{"formula": "[Ba(H2O)9]²⁺(aq)", "case": "tricapped trigonal prismatic, singlet", "xc": "ωB97M-V/SMD//B3LYP-D4 with no outer waters", "WBI for the Ba–O_water bond": 0.04}